Compound, Symmetry, Case, Method, Remark, Result
CaCrF5, C2/c, at 300 K, r2SCAN+U, -, median mean free path of heat-carrying phonons 3.7 nm; median group velocity vg of the heat carriers 3.2 km s⁻¹; median τph (heat carriers) 1.4 ps
CuOScSe, "P4/nmm, #129", electrons, r2SCAN with spin–orbit coupling, "The undoped crystal's own electrons and holes change the coefficient by 10 μV/K or more up to 10¹⁸ per cm³ at 900 K, and the second set's often at heavier doping and lower temperature too. Those values hang on the gap, and on giving electrons and holes the same relaxation time. r2SCAN usually makes a gap too narrow. HSE06 gives these bands a gap of 2.19 eV", (S²σ/τ)_max at T = 300 K 32 ×10¹⁰ W/(m K² s); (S²σ/τ)_max at T = 600 K 60 ×10¹⁰ W/(m K² s); (S²σ/τ)_max at T = 900 K 77 ×10¹⁰ W/(m K² s)
Cu2HfMnS4, "I-42m, #121", -, r2SCAN, -, rms vibrational amplitude of copper along a single axis at T = 298 K 0.151 Å; rms vibrational amplitude of manganese along a single axis at T = 298 K 0.126 Å; rms vibrational amplitude of hafnium along a single axis at T = 298 K 0.102 Å; rms vibrational amplitude of sulfur along a single axis at T = 298 K 0.116 Å
CrTiSnO6, P42nm, -, r2SCAN+U, has imaginary modes, minimum phonon frequency (negative if imaginary) -51 cm-1; highest phonon frequency ω_max 795 cm-1
CaFe3O5, Cmcm, -, r2SCAN+U, without LO-TO splitting, highest optical phonon frequency at Γ 698 cm-1
AlFeRuV, "F-43m, #216", holes, r2SCAN with spin–orbit coupling, "The undoped crystal's own electrons and holes change the coefficient by 10 μV/K or more up to 10²⁰ per cm³ at 300 K, up to 10²¹ at 600 K and up to 10²¹ at 900 K, and the second set's often at heavier doping and lower temperature too. Those values, of which some even have their sign reversed, hang on the overlap, and on giving electrons and holes the same relaxation time. HSE06 gives these bands a gap of 0.71 eV", thermoelectric power at 300 K and a carrier density of 1e+18 cm⁻³ -3 μV/K; thermoelectric power at 300 K and a carrier density of 1e+19 cm⁻³ -2 μV/K; thermoelectric power at 300 K and a carrier density of 1e+20 cm⁻³ 7 μV/K; thermoelectric power at 300 K and a carrier density of 1e+21 cm⁻³ 41 μV/K
Ba2CoO7Si2, "P-421m, #113", -, r2SCAN+U, -, rms vibrational amplitude of barium along a single axis at T = 0 K 0.037 Å; rms vibrational amplitude of cobalt along a single axis at T = 0 K 0.043 Å; rms vibrational amplitude of silicon along a single axis at T = 0 K 0.042 Å; rms vibrational amplitude of oxygen along a single axis at T = 0 K 0.060 Å
InLaPt, "P-62m, #189", -, r2SCAN, -, maximum phonon energy 20 meV